Calculations on FeMoO₄Cl [P4/nmm] with r2SCAN+U yield an in-plane (ab) electron effective mass of 3.1 mₑ and an electron mass parallel to the c-axis of 38 mₑ.
Calculations on KCu₂TcCl₈ (potassium copper technetium chloride) [P1̄] with r2SCAN+U+rVV10 yield a net magnetic moment μ of 0.00 μB/atom.
Calculations on HfCrGe (hafnium chromium germanide) [P6̄2m] with r2SCAN meta-GGA yield a normalized volume derivative of the magnetic moment, (V/M)(dM/dV) of 1.71 and a bulk modulus B of 133 GPa.
Calculations on SrCa₁₄Mg intermetallic [P4/mmm] with r2SCAN meta-GGA yield a hyperbolic spectral bandwidth Δ(ħω) of 0.00 eV and an average interband ε₂ between 800 and 2500 nm of 19.